According to DFT-r2SCAN, YAm6O12 (space group R-3) has a N(EF) with SOC of 0.65 per eV per atom.
At the DFT-r2SCAN level, Cu4ZnSi (space group Cmcm) shows a partial DOS of Cu 3d states at EF per eV and Cu atom of 0.10, a partial DOS of Zn 3d states at EF per eV and Zn atom of 0.008 and a partial DOS of Si 3p states at EF per eV and Si atom of 0.56.
According to DFT-r2SCAN, Zr3Zn2Al (space group P4/mmm) has an ε2^inter(0.5 eV) of 62, an ε2^inter(0.75 eV) of 45, an ε2^inter(1 eV) of 29, an ε2^inter(1.25 eV) of 25, an ε2^inter(1.5 eV) of 24 and an ε2^inter(2 eV) of 19.
At the DFT-r2SCAN level, Pd5InSi (space group P4/mmm) shows a real part of the dielectric constant at a wavelength of 633 nm of -7.4 and an Im(ε) at 633 nm of 28.
At the DFT-r2SCAN level, LaSiP3 (space group P21/c) shows a r2SCAN Eg w/o SOC of 0.96 eV.
According to r2SCAN+rVV10, C16H16N2O5Zn (space group P-1) has a first-neighbor distance r(H–O) of 0.97 Å, a first-neighbor distance r(H–C) of 1.08 Å, a first-neighbor distance r(C–O) of 1.25 Å, a C–C nearest-neighbor distance of 1.33 Å, a first-neighbor distance r(N–C) of 1.34 Å and a first-neighbor distance r(Zn–O) of 1.98 Å.
At the DFT-r2SCAN level, Y3RhAu2Zn3 (space group P-62m) shows an ε2^inter(0.5 eV) of 88, an ε2^inter(0.75 eV) of 58, an ε2^inter(1 eV) of 34, an ε2^inter(1.25 eV) of 26, an ε2^inter(1.5 eV) of 16 and an ε2^inter(2 eV) of 11.
According to DFT-r2SCAN, Ti2GeH (space group I4/mcm) has a ratio of absorption cross-section to particle volume for a small sphere suspended in water at wavelengths of 400 to 700 nm of 14 μm²/μm³ and a ratio of absorption cross-section to particle volume for a small sphere suspended in water at wavelengths of 700 to 1350 nm of 5.3 μm²/μm³.
According to r2SCAN+rVV10, NaBaSbS3 (space group P21/c) has a mean Bader effective charge QB of Na of 0.86 e, a mean Bader effective charge QB of Ba of 1.49 e, a mean Bader effective charge QB of Sb of 1.11 e and a mean Bader effective charge QB of S of -1.16 e.
At the r2SCAN + SOC level, B5H11 (space group P21/c) shows a valence-band spin-splitting energy of 0.00 meV, a linear-in-k valence-band spin-splitting parameter of 0.00 eV Å, a magnitude of the conduction-band spin splitting of 0.00 meV and a conduction-band spin-splitting constant α of 0.00 eV Å.
According to r2SCAN+rVV10, KSb2Se4 (space group P-1) has a calculated min. direct gap (incl. SOC) of 1.54 eV.
At the DFT-r2SCAN level, Gd3IrGa2AlGe2 (space group Amm2) shows a modulus of the aluminum nuclear quadrupole coupling e²Qq/h of 12.7 MHz, a highest nuclear quadrupole resonance frequency of aluminum of 3.75 MHz, a Ge-site Vzz of -11.9 ×10²¹ V/m², a (Vxx − Vyy)/Vzz at the Ge site of 0.26, a modulus of the germanium nuclear quadrupole coupling e²Qq/h of 56.3 MHz and a highest nuclear quadrupole resonance frequency of germanium of 9.34 MHz.